DFT results

When a polar o-phase (Pca21) ZrO2 (100) film with 6 layers of metal ions and vacuum on both sides (polar c axis, coverage of 3 H2O per 26 Å² on each face) is calculated with LDA on r2SCAN+rVV10 geometries (remark: not checked against measurements), the energy above the monoclinic bulk (space group P21/c), with H2O referenced to the free molecule at 0 K is -237.7 meV per cation and the polymorph energy of the bulk from which the slab was cut, measured from the monoclinic (P21/c) bulk is 40.1 meV per cation.

We ran r2SCAN+rVV10 on a polar o-phase (Pca21) HfO2 (110) film with 8 layers of metal ions and vacuum on both sides (polar c axis, coverage of 1 H2O per 36 Å² on each face) (remark: not checked against measurements) and found that its energy above the monoclinic bulk (space group P21/c), with H2O referenced to the free molecule at 0 K is 335.5 meV per cation and its polymorph energy of the bulk from which the slab was cut, measured from the monoclinic (P21/c) bulk is 44.8 meV per cation.

When a free-standing (100) film of 6 cation layers cut from polar orthorhombic (Pca21) Hf0.5Zr0.5O2 (polar axis c, Hf and Zr in alternate planes, with 1 H2O taken up on each face per 26 Å² cell) is calculated with r2SCAN on r2SCAN+rVV10 geometries (remark: not checked against measurements), the energy above the monoclinic bulk (space group P21/c), with H2O referenced to the free molecule at 0 K is 162.9 meV per cation and the polymorph energy of the bulk from which the slab was cut, measured from the monoclinic (P21/c) bulk is 54.6 meV per cation.